{"formula": "ordered As2Te0.5S2.5", "sg": "Cm, monoclinic", "xc": "r2SCAN+D4", "harmonic average of the effective mass of holes over crystal directions [m_e]": 0.476}
{"formula": "YZrB4 (11-20)", "sg": "P6/mmm, hexagonal", "case": "thickness t = 9.6 Å", "xc": "LDA", "E_vac − E_F [eV]": 3.27}
{"formula": "TiAl8", "sg": "I4/mmm, tetragonal", "xc": "PBEsol+DMFT", "largest screened d-shell local moment in the paramagnetic phase [Bohr magnetons]": 0.257, "instantaneous d-shell moment (maximum over sites) [Bohr magnetons]": 1.693, "quasiparticle mass enhancement 1/Z": 1.095}
{"formula": "Al5As3Se3", "sg": "Pm, monoclinic", "case": "neutral V(As) (site 2 of 2), cell size N_atoms = 33", "xc": "rMS-RPBEl", "net spin magnetization integrated over the cell [Bohr magnetons]": 1, "largest single-site spin moment (m_max) [Bohr magnetons]": 0.085}
{"formula": "CoCu (11-20)", "sg": "R-3m, rhombohedral", "case": "thickness t = 5.0 Å", "xc": "HSE06", "computed band gap E_g [eV]": 0.00}
{"formula": "GdSi (gadolinium monosilicide)", "sg": "Pnma, orthorhombic", "case": "(010) surface, thickness t = 5.8 Å", "xc": "r2SCAN", "γ_surf [J/m^2]": 1.17}
{"formula": "Zr3Se", "sg": "I-4", "case": "(110) surface, 7.8 Å film", "xc": "r2SCAN+D3(BJ)", "near-Fermi-level density of states (DOS, window half-width ≈ 0.2 eV) [states/eV per atom]": 0.937}
{"formula": "LaIr2SnSb (100)", "sg": "P4/nmm, tetragonal", "case": "thickness t = 6.6 Å", "xc": "HISS+SOC", "near-Fermi-level density of states (DOS, window half-width ≈ 0.2 eV) [states/eV per atom]": 0.547}
{"formula": "Bi2O2Se (bismuth oxyselenide)", "sg": "C2/c, monoclinic", "case": "(001) surface, thickness t = 8.6 Å", "xc": "HSE06", "computed band gap E_g [eV]": 2.67}
{"formula": "Cu3Si (tricopper silicide)", "sg": "Pm-3m, cubic", "case": "(111) surface, thickness t = 4.2 Å", "xc": "PBEsol", "near-Fermi-level density of states (DOS, window half-width ≈ 0.2 eV) [states/eV per atom]": 0.450}
{"formula": "HfTiSnS6", "sg": "P3m1", "case": "neutral Sn-on-Ti antisite, 36-atom cell, from the pure elements", "xc": "PET-OMat-S+D3(BJ) (machine-learned potential)", "formation energy E_f [eV]": 2.79}
{"formula": "Ta2Fe6B", "sg": "Fm-3m", "case": "neutral Ta-on-Fe antisite, 36-atom cell", "xc": "GAM", "near-Fermi-level density of states (DOS, window half-width ≈ 0.4 eV) [states/eV per atom]": 1.018, "spin polarization near E_F [%]": -47.33, "largest single-site spin moment (m_max) [Bohr magnetons]": 1.577}
{"formula": "P4N6O", "sg": "Pnnm, orthorhombic", "xc": "HSE06", "a [Å]": 6.124, "lattice parameter b [Å]": 6.855, "lattice parameter c [Å]": 6.827, "density [g/cm^3]": 2.595, "average nearest-neighbour interatomic distance [Å]": 1.577, "minimum interatomic distance [Å]": 1.556}
{"formula": "Au2CuSn3 (11-20)", "sg": "P6322, hexagonal", "case": "thickness t = 11.1 Å", "xc": "r2SCAN", "near-Fermi-level density of states (DOS, window half-width ≈ 0.2 eV) [states/eV per atom]": 0.454}
{"formula": "La5AgPb3", "sg": "P63/mcm, hexagonal", "case": "Ca(La) (14-fold site), substituted fraction x = 1/20", "xc": "r2SCAN+SOC", "near-Fermi-level density of states (DOS, window half-width ≈ 0.4 eV) [states/eV per atom]": 0.885}
{"formula": "Ba2CdB2O6 (100)", "sg": "C2/m, monoclinic", "case": "thickness t = 8.5 Å", "xc": "HSE03", "computed band gap E_g [eV]": 3.83}